First-principles data

- amorphous oxide of In and Zn in the atomic ratio 1:3, In atom (bonded to 6 O; 2.68 Å from the defect) at interstitial H (charge -1; as H on metal; nearest metals Zn at 1.6 Å, Zn at 1.7 Å, In at 2.7 Å, Zn at 2.7 Å and In at 2.8 Å): r2SCAN (remark: such values missed their lab check, which had only other elements; a learned potential made the glass; usually not the lowest form at this charge) quadrupole coupling C_Q of ¹¹⁵In 208 MHz, field-gradient asymmetry η 0.17
- InGaZnO4 with an amorphous structure, In atom (bonded to 5 O; 3.96 Å from the defect) at an O vacancy (charge 0; the missing O was bonded to 2 In, 1 Ga and 1 Zn; nearest metals In at 2.1 Å, Zn at 2.2 Å, In at 2.3 Å, Ga at 2.4 Å and Zn at 3.3 Å): HSE06 on r²SCAN geometries (remark: such values missed their lab check, which had only other elements; a learned potential made the glass) quadrupole coupling C_Q of ¹¹⁵In -197 MHz
- In2O3 with an amorphous structure, In atom (bonded to 6 O at 2.03 to 2.59 Å), defect-free, quenched sample 4: r²SCAN with semicore states (remark: such values missed their lab check, which had only other elements; a learned potential made the glass) quadrupole coupling C_Q of ¹¹⁵In -284 MHz
- amorphous mixed oxide of indium, gallium and zinc in the atomic proportions 3:1:1, In atom (bonded to 6 O at 2.03 to 2.29 Å), defect-free, quenched sample 2: r²SCAN with semicore states (remark: such values missed their lab check, which had only other elements; a learned potential made the glass) quadrupole coupling C_Q of ¹¹⁵In 215 MHz